According to GGA-PBEsol, C1 Ca1 P2 [R-3m] (remark: doubtful) has an electron effective mass of 0.23 m_e. According to GGA-PBEsol, Al1 As2 Ga2 P1 [I-4m2] has a volume of 21.9 Å³/atom. According to LDA, Ir1 Ru1 [P-6m2] has a formation energy of -0.03 eV/atom. According to GGA-PBE, B2 TiRu [Pm-3m] (remark: without LO-TO splitting) has a highest zone-center phonon of 217 cm-1.